According to PET-OMAD-S (machine-learned potential), the (11-20) surface of Si3Ge2Sn (P3m1) (6.0 Å film, hydrogen-capped) has a surface energy relative to the bulk and H2 molecules of 0.173 J/m².
According to AM05, a (001)-oriented surface of Si (d_slab = 6.8 Å, hydrogen termination) has a surface energy relative to the bulk and H2 molecules of 0.459 J/m².
At the DFT (PBEsol) level, the (010) surface of SnSi2Ge3 (Imm2) (12.1 Å film, hydrogen-capped) shows a surface energy relative to the bulk and H2 molecules of 0.272 J/m².
According to DFT (PBEsol), the (110) surface of zinc-blende SiGe (F-43m) (7.8 Å film, hydrogen-capped) has a surface energy relative to the bulk and H2 molecules of 0.263 J/m².
At the r2SCAN meta-GGA level, a (11-20)-oriented surface of trigonal Ge3Sn (P3m1) (d_slab = 4.2 Å, hydrogen termination) shows a surface energy relative to the bulk and H2 molecules of 0.320 J/m².
According to DFT-LDA, the (11-20) surface of R8 Ge (R-3) (7.5 Å film, hydrogen-capped) (remark: doubtful: it includes the strain energy of another functional's geometry) has a surface energy relative to the bulk and H2 molecules of 0.314 J/m².
At the PET-OMat-S+D3(BJ) (machine-learned potential) level, a (110)-oriented surface of zinc-blende SiC (d_slab = 9.3 Å, hydrogen termination) shows a surface energy relative to the bulk and H2 molecules of 0.112 J/m².
According to PET-OMAD-S (machine-learned potential), a (0001)-oriented surface of hexagonal diamond Sn (d_slab = 7.7 Å, hydrogen termination) has a surface energy relative to the bulk and H2 molecules of 0.408 J/m².
According to DFT (PBEsol), a (11-20)-oriented surface of rhombohedral Sn2GeSi (R3m) (d_slab = 8.7 Å, hydrogen termination) (remark: doubtful: it includes the strain energy of another functional's geometry) has a surface energy relative to the bulk and H2 molecules of 0.356 J/m².
At the DFT (PBE) level, a (10-10)-oriented surface of trigonal SnSi3 (P-3m1) (d_slab = 3.5 Å, hydrogen termination) shows a surface energy relative to the bulk and H2 molecules of 0.130 J/m².
At the DFT (PBEsol) level, a (110)-oriented surface of zinc-blende SnC (d_slab = 8.9 Å, hydrogen termination) shows a surface energy relative to the bulk and H2 molecules of -0.217 J/m².
According to DFT (PBE), a (001)-oriented surface of orthorhombic SnGe (Pmma) (d_slab = 18.5 Å, hydrogen termination) (remark: doubtful: it includes the strain energy of another functional's geometry) has a surface energy relative to the bulk and H2 molecules of 0.811 J/m².
At the DFT (PBEsol) level, the (010) surface of Sn2SiGe3 (Cm) (8.4 Å film, hydrogen-capped) shows a surface energy relative to the bulk and H2 molecules of 0.360 J/m².
According to DFT (PBEsol), the (11-20) surface of Si3GeSn2 (P3m1) (4.1 Å film, hydrogen-capped) has a surface energy relative to the bulk and H2 molecules of 0.146 J/m².
At the DFT (PBE) level, a (001)-oriented surface of monoclinic GeSi3 (C2/m) (d_slab = 6.7 Å, hydrogen termination) shows a surface energy relative to the bulk and H2 molecules of 0.488 J/m².
At the DFT (PBE) level, a (001)-oriented surface of orthorhombic Ge2Si (Cmcm) (d_slab = 6.6 Å, hydrogen termination) shows a surface energy relative to the bulk and H2 molecules of 0.222 J/m².